DFT results

Within r²SCAN, the (1 0 0) facet of IrLaPtSi2 (space group #129) (4.2 Å thick layer) is found to have a mean distance to the nearest neighbour of 2.502 Å, a distance between the film's outermost nuclei of 2.362 Å and a shortest distance between two atoms of 2.352 Å.